{"formula": "Ru(0001) surface with a 1/4 ML p(2×2) oxygen adlayer in hcp hollow sites", "case": "surface Ru atom (bonded to O and 9 Ru, and to N of the adsorbate; 1.0 Å below the adsorbate-free surface's top heavy atom) beside intact adsorbed SiH2(NEt2)2, at a coverage of 0.57/nm²", "xc": "RPBE ΔSCF on r2SCAN+rVV10 geometries", "remark": "its lab check passed, but had no case like this; partly dissociated, with a bond stretched by over 18%; at best metastable, as a reacted form is lower; a bond of the surface opens", "Ru 3d5/2 core-level binding energy relative to EF (calibrated against one experimental peak) [eV]": 280.14, "EB(Ru 3d5/2) − EB(substrate Ru 3d5/2) [eV]": 0.14}